Computed values

AgPd14Rh (space group #38), neutral Rh on the Pd site (site 3 of 7), 48-atom cell by r2SCAN+D3(BJ) -> density of states within about 0.4 eV of the Fermi level 1.240 states/eV per atom, spin polarisation near the Fermi level -36.40 %, net spin moment of the cell 21.55 μB, largest spin moment on one atom 1.439 μB